First-principles data

amorphous Ga-Zn-O with Ga:Zn = 1:5, Zn atom (neighbours O at 1.92, 1.94, 1.96 and 2.05 Å; nearest metal Ga at 2.73 Å), pristine, quenched model 6 by r²SCAN ΔSCF (remark: not checked against measurements; a learned potential made the glass) -> Zn 2p core-level shift (CLS) from the mean Zn binding energy in the pristine film 0.15 eV
amorphous oxide with a metal composition of In:Ga:Zn = 1:2:1, metal atom (of those within 4 Å) whose 1s level changes most at interstitial H (charge +1) by HSE06 ΔSCF on r²SCAN geometries (remark: not checked against measurements; a learned potential made the glass; some sites include a lasting rearrangement of the glass) -> intersite spread in the chemical shift of the Ga 2p photoelectron binding energy (1σ, restricted to the 9 sites where that atom is Ga) 0.34 eV, intersite spread in the chemical shift of the In 3d photoelectron binding energy (1σ, restricted to the 10 sites where that atom is In) 0.37 eV, intersite spread in the chemical shift of the Zn 2p photoelectron binding energy (1σ, restricted to the 13 sites where that atom is Zn) 0.33 eV
SiMe4 adsorbed on bare β-Si3N4(0001), coverage 0.67 per nm², reacted: split into SiC4H9 (on Si) and 3 × H (on N), 3 C-H bonds opened by r²SCAN+rVV10 (remark: not checked against measurements; the surface is metastable, as it has a lower form; other products may be lower) -> reactive adsorption energy relative to the gas-phase molecule (negative = exothermic) -7.72 eV
clean Al(111) surface after addition of 4.8 O/nm², recoil ejection of O from the surface, single recoil event of 9.763 eV, O knocked outward at 0° to the surface normal, starting 0.01 Å below the highest atom, 3 O-Al bonds to the substrate, 0.83 nm² supercell at 0 K by r²SCAN molecular dynamics -> normal kinetic energy of the O atom at 60.09 fs 1.01 eV, normal kinetic energy of the O atom at 76.22 fs 0.71 eV, normal kinetic energy of the O atom at 94.17 fs 0.52 eV, normal kinetic energy of the O atom at 115.17 fs 0.36 eV
gas-phase formation of ReCl<sub>4</sub>I and SiH<sub>2</sub>ClI from ReCl<sub>5</sub> and SiH<sub>2</sub>I<sub>2</sub> via ligand exchange by r²SCAN-D4//ωB97X-D3(BJ) (remark: not checked against measurements; strong spin-orbit coupling is left out) -> ΔH<sub>r</sub>(T = 298 K) -26.5 kJ/mol
ZnGaInO<sub>4</sub> [P2/m, no. 10], substitutional tungsten on the indium site paired with substitutional nitrogen on the oxygen site, Ga and Zn ordered in rows, charge +1, spin 1/2, on the In site with 6 O at a mean 2.19 Å and the O site with 1 Ga and 3 In at a mean 2.15 Å, about Cs symmetry, nucleus: Ga with 4 O at 1.88 to 2.08 Å and 1 N at 2.04 Å, 3.48 Å from the atom with the most spin by DD-PBE0 on HSE06 geometries (remark: sensitive to the k-mesh) -> ⁶⁹Ga quadrupole coupling constant 9.77 MHz, Voronoi atomic spin population ρ -0.001 electrons
gaseous Mg(SiH3)Cl, name: chloro(silyl)magnesium by binary-encounter-Bethe (BEB) theory on Hartree-Fock orbitals with an ωB97M-V threshold (remark: this method missed its lab check) -> peak electron-impact TICS 10.6 Å²
amorphous Ga<sub>2</sub>O<sub>3</sub> (a-Ga<sub>2</sub>O<sub>3</sub>), Ga atom (bonded to 4 O; 3.56 Å from the defect) at an O vacancy holding two H (charge +2; as one H on metal and a hydroxyl; the missing O was bonded to 3 Ga; nearest metals Ga at 1.8 Å, Ga at 1.9 Å, Ga at 2.3 Å, Ga at 3.0 Å and Ga at 3.7 Å) by LAK on r²SCAN geometries (remark: such values missed their lab check; a learned potential made the glass) -> gallium-71 quadrupolar coupling C_Q 36.6 MHz
amorphous In-Ga-O with In:Ga = 1:5, O atom (bonded to 1 In and 2 Ga; 2.81 Å from the defect) at an O vacancy holding one H (charge -1; as H on metal; the missing O was bonded to 3 Ga; nearest metals Ga at 1.8 Å, Ga at 1.8 Å, Ga at 2.0 Å, Ga at 3.3 Å and Ga at 3.6 Å) by r2SCAN (remark: such values missed their lab check; a learned potential made the glass; metals trap two of the electrons, and in HSE06 such forms are almost never as stable as charge +1) -> ¹⁷O NMR quadrupolar coupling parameter C_Q 5.03 MHz, asymmetry parameter of the nuclear quadrupole interaction 0.47
hafnon (HfSiO<sub>4</sub>), substitutional nitrogen on the oxygen site paired with substitutional nitrogen on the oxygen site, charge-state-specific ground-state geometry by HSE06 (remark: not checked against measurements) -> change in defect formation energy at -1.5% volumetric strain under hydrostatic deformation, charge state 0 32 meV, change in defect formation energy at +1.5% volumetric strain under hydrostatic deformation, charge state 0 -42 meV, change in defect formation energy at -2% biaxial strain in the (001) plane for charge state 0 -89 meV, change in defect formation energy at +2% biaxial strain in the (001) plane for charge state 0 36 meV, formation energy at -1% strain under [100] uniaxial stress relative to the unstrained crystal, charge state 0, energetically most favourable orientation -46 meV, formation energy at +1% strain under [100] uniaxial stress relative to the unstrained crystal, charge state 0, energetically most favourable orientation -12 meV
atom of chlorine bound to the silicon-terminated (111) face of NiSi<sub>2</sub> already covered with 5.2 CH<sub>2</sub>CHCH<sub>2</sub> units per square nanometer, surface cell area 1.15 nm² by r²SCAN+rVV10//rev-vdW-DF2 (remark: the same calculation in rev-vdW-DF2 missed its lab check on clean surfaces; the surface itself rearranges; the layer has a lower arrangement that the search missed; the search may have missed a lower arrangement of the layer) -> E<sub>ads</sub> (negative if bound) -3.67 eV, adsorption energy difference from the bare surface (positive if weaker) 0.00 eV
aqueous acid–base equilibrium [Ag(C<sub>2</sub>HO<sub>4</sub>)(H<sub>2</sub>O)<sub>2</sub>] ⇌ H⁺ + [Ag(C<sub>2</sub>O<sub>4</sub>)(H<sub>2</sub>O)<sub>2</sub>]⁻, ligand, in any protonation state: oxalate by PBE0-D3(BJ)/SMD//B3LYP-D4 with 12 explicit outer waters (remark: the same calculation in ωB97M-V/SMD missed its lab check; the method's mean absolute error on like measurements is 2.2 log units) -> acidity constant pK_a at 25 °C 1.5
an antiparallel bilayer of MgCl2 on GaS in AbbA BaC stacking, sites lettered from the bottom, anions in capitals, strained to a common lattice by LDA (remark: not checked against measurements) -> valence band edge E<sub>v</sub> relative to the vacuum above the top surface -6.274 eV, E<sub>C</sub> − E<sub>vac</sub>,top -3.884 eV
Al<sub>3</sub>InAs<sub>4</sub> [P-43m, no. 215], substitutional vanadium on the aluminum site, alloy with an ordered atomic arrangement by r2SCAN -> no. of unpaired e⁻ (charge +1) 1, no. of unpaired e⁻ (charge 0) 2, no. of unpaired e⁻ (charge -1) 3, local magnetic moment on the V atom in charge state +1, within its PAW sphere 1.35 μB, local magnetic moment on the V atom in charge state 0, within its PAW sphere 1.97 μB, local magnetic moment on the V atom in charge state -1, within its PAW sphere 2.45 μB
gaseous Ge(OH)(acac), name: (acetylacetonato)(hydroxo)germanium by binary-encounter-Bethe (BEB) theory on G0W0 levels//ωB97X-D3(BJ) (remark: not checked against measurements) -> electron-impact TICS at 10 eV 0.273 Å², electron-impact TICS at 12 eV 1.08 Å², electron-impact TICS at 15 eV 2.93 Å², electron-impact TICS at 20 eV 7.30 Å², electron-impact TICS at 30 eV 13.9 Å², electron-impact TICS at 50 eV 19.6 Å²
amorphous Ga-Zn-O with Ga:Zn = 2:1, O atom (neighbours Ga at 1.83 Å (which has 3 O), Ga at 1.98 Å (5 O), Ga at 2.07 Å (5 O); 2.87 Å from the defect) at an O vacancy (charge 0; the missing O was bonded to 2 Ga and 1 Zn; nearest metals Ga at 1.5 Å, Ga at 1.6 Å, Zn at 1.6 Å, Zn at 3.7 Å and Ga at 3.8 Å), 1 eV broadening applied, energy calibrant: measured ZnO peak by r²SCAN with half a core hole (remark: such values missed their lab check; a learned potential made the glass) -> O K-edge absorption threshold (taken at a cross-section of 0.25 Mb) 531.47 eV, centre of gravity of the oxygen K-edge X-ray absorption spectrum over 528–548 eV 539.28 eV, X-ray absorption peak energy E<sub>p</sub> (O K edge, 1st of 2 peaks) 534.4 eV, position of the 2nd of 2 oxygen K-edge absorption peaks 539.5 eV
monoclinic HfO<sub>2</sub> with a fluorinated (001) face carrying bridging fluorine at an areal density of 7.6 nm⁻², surface Hf atom (bonded to 4 O and 2 F, and to O of the adsorbate; 1.0 Å below the adsorbate-free surface's top heavy atom) beside intact adsorbed H2O, 0.95 nm⁻² coverage by HSE06 ΔSCF on r²SCAN+rVV10 geometries (remark: its lab check passed, but had no case like this; one of several forms of this termination; the surface is metastable, as it has a lower form; its calibration, in a metal, may not carry over; less sure for a transition metal in a compound) -> binding energy E<sub>b</sub> of the hafnium 4f7/2 level with respect to the vacuum level of the surface without adsorbates (calibrated to one measured line) 22.79 eV
amorphous oxide with a metal composition of In:Ga:Zn = 1:3:2, O atom (neighbours Ga at 1.79 Å (which has 4 O), Ga at 1.86 Å (4 O), Ga at 2.02 Å (5 O)), pristine, quenched model 6 by LAK ΔSCF on r²SCAN geometries (remark: not checked against measurements; a learned potential made the glass) -> O 1s core-level shift (CLS) from the mean O binding energy in the pristine film 0.36 eV
Cl diffusion along the coincidence interface between Cu (111) and the N-terminated (0001) face of WC-type TaN, 4:3 supercell match, relative rotation 30°, with the strain (-0.6% and -0.6%) applied to TaN by PBEsol (remark: the same calculation in r2SCAN missed its lab check; an idealized interface) -> energy of Cl in the substitutional position above its ground-state configuration there 0.00 eV, energy of substitutional Cl paired with an Cu-site vacancy, relative to the lowest-energy Cl state there 0.00 eV
amorphous In-Zn-O with In:Zn = 1:2, O atom (bonded to 3 In and 1 Zn; 3.22 Å from the defect) at interstitial H (charge -1; as H on metal; nearest metals In at 1.9 Å, Zn at 2.0 Å, In at 2.2 Å, In at 3.2 Å and In at 3.2 Å) by r2SCAN (remark: such values missed their lab check; a learned potential made the glass; usually not the lowest form at this charge) -> ¹⁷O NMR quadrupolar coupling parameter C_Q -1.55 MHz, asymmetry parameter of the nuclear quadrupole interaction 0.85
gaseous Co(CF3)(CO)3, name: tricarbonyl(trifluoromethyl)cobalt by PBE0-D3(BJ)//ωB97X-D3(BJ) (remark: not checked against measurements) -> anion VDE 2.90 eV
amorphous SiBCN (hydrogen content 8 at.%, cell composition Si<sub>28</sub>B<sub>24</sub>N<sub>54</sub>C<sub>8</sub>H<sub>10</sub>), reaction B-N + HBr → B-Br + H-N of one molecule with one B-N bond, scission of a representative 1.44 Å B–N bond, attacked B attached to 2 N and 1 C, leaving-group N to 2 B and 1 Si at 98° and 129° relative to the scissile bond by PBE0-D3(BJ) on r²SCAN+rVV10 geometries (remark: the glass is a bond-switching model; this glass's gap and easiest reactions may be those of defects) -> computed HOMO–LUMO gap at Γ of the initial molecule-free cell 3.82 eV, computed supercell band gap at Γ with the unreacted molecule nearby 4.37 eV
monoclinic ZrO<sub>2</sub>, substitutional niobium on the zirconium site paired with substitutional germanium on the zirconium site, charge -2, spin 1/2, about C1 symmetry, nucleus: Zr with 7 O at 2.05 to 2.28 Å, 3.42 Å from the atom with the most spin by DD-PBE0 on HSE06 geometries (remark: hardly checked against measurements for such a metal; the isotropic part is numerically unsure by about 3 MHz; the isotropic part lacks core polarization) -> isotropic ⁹¹Zr HFCC -11.9 MHz
unsupported 5-cation-layer Hf<sub>0.5</sub>Zr<sub>0.5</sub>O<sub>2</sub> (111) slab cleaved from the centrosymmetric orthorhombic Pbcn phase, hkl for a 4.9 × 5.7 × 5.2 Å cell, Hf/Zr planes alternating, 2 × (O → NH) per face per 48 Å² by r²SCAN+rVV10 (remark: not checked against measurements; it may have no barrier to the lower form; sensitive to the arrangement of H; only metastable) -> cation layer 1–2 spacing change vs. bulk (layer 1 on the higher-E<sub>vac</sub> side) -1.2 %, cation layer 2–3 spacing change vs. bulk (layer 1 on the higher-E<sub>vac</sub> side) 0.6 %, cation layer 3–4 spacing change vs. bulk (layer 1 on the higher-E<sub>vac</sub> side) 0.5 %, cation layer 4–5 spacing change vs. bulk (layer 1 on the higher-E<sub>vac</sub> side) -1.1 %